DFT results

[r²SCAN] TlCdCl3 (Pnma): electronic dielectric constant = 3.94
[HSE06 with spin-orbit coupling] CuHgTaTe4 (I-4): theoretical bandgap = 0.00 eV
[PBEsol] Dy2Tl5In (P4/mmm): PBEsol orientation-averaged coefficient of linear thermal expansion α at 300 K in the full quasiharmonic approximation = 23.1 10⁻⁶/K, fraction of the positive thermal expansion canceled by negative-Grüneisen modes at 300 K (PBEsol) = 0.0 %, mismatch between the PBEsol mean linear thermal expansion coefficient at 300 K and 21 × 10⁻⁶ K⁻¹ = 1.0 10⁻⁶/K
[r²SCAN] RbBaBeF5 (P3m1): theoretical bandgap = 7.35 eV